Calculated properties

According to HSE06, AlMg4Pt3 (P4/mmm) (on the lattice of Mg4Pt3In) has a density of states within about 0.2 eV of the Fermi energy of 0.273 states/eV per atom.
At the PBEsol level, CoCuIrTi (F-43m) shows a density of states within about 0.2 eV of the Fermi energy of 1.427 states/eV per atom, a mean carrier speed at the Fermi energy of 1.655 10⁵ m/s, a spin polarization near the Fermi level of -30.09 % and a maximum spin magnetic moment on a single atom of 1.232 μB.
According to PBEsol, GaLi2MnSe4 (P2/m) has a density of states within about 0.2 eV of the Fermi energy of 0.253 states/eV per atom, a spin polarization near the Fermi level of 39.51 % and a maximum spin magnetic moment on a single atom of 3.409 μB.
According to GW (G0W0@PBE), CsCl-type CoGa (+3.6% uniaxial strain along [001]) has a density of states within about 0.2 eV of the Fermi energy of 0.589 states/eV per atom and a mean carrier speed at the Fermi energy of 2.589 10⁵ m/s.
At the r²SCAN level, Al5Cu3 (C2/m) (at 4 GPa) shows a density of states within about 0.2 eV of the Fermi energy of 0.306 states/eV per atom.
At the LDA level, Mg2Nb2Sc (I4/mmm) (remark: doubtful) shows a density of states within about 0.2 eV of the Fermi energy of 0.786 states/eV per atom.
At the WC level, NbMoRuCu (F-43m) shows a density of states within about 0.2 eV of the Fermi energy of 1.302 states/eV per atom and a mean carrier speed at the Fermi energy of 2.682 10⁵ m/s.
At the PBEsol level, GaGe2NiO6 (R3) (on the lattice of NiGaPb2O6) shows a density of states within about 0.2 eV of the Fermi energy of 0.329 states/eV per atom, a spin polarization near the Fermi level of -53.92 % and a maximum spin magnetic moment on a single atom of 1.449 μB.
At the HISS+SOC level, GaMoPt (Cmmm) (on the lattice of MoPtAl) (remark: doubtful: it relaxed to a cell whose proportions differ from the given one's by over 8%) shows a density of states within about 0.2 eV of the Fermi energy of 0.240 states/eV per atom.
At the WC level, CaRhSe3 (Cmcm) (+2% biaxial strain in the (001) plane) shows a density of states within about 0.2 eV of the Fermi energy of 0.603 states/eV per atom.
According to PBEsol, Ca6Cd2N (Fm-3m) (+0.5% biaxial strain in the (111) plane) has a density of states within about 0.2 eV of the Fermi energy of 0.841 states/eV per atom, a strain energy of 0.301 meV atom⁻¹ and an average in-plane stress (σ_xx + σ_yy)/2 (tensile > 0) of 0.356 GPa.
At the r²SCAN level, GaGeNb6 (Pm-3) shows a density of states within about 0.2 eV of the Fermi energy of 1.341 states/eV per atom.